DFT results

Co2PBr (space group P-6m2) by DFT-r2SCAN (remark: doubtful) → average DOS within approximately ±0.4 eV of the Fermi level 0.503 states/eV per atom
Ag (space group Fm-3m) by DFT-PBEsol → average DOS within approximately ±0.2 eV of the Fermi level 0.256 states/eV per atom, average electron speed at the Fermi level 14.38 10⁵ m/s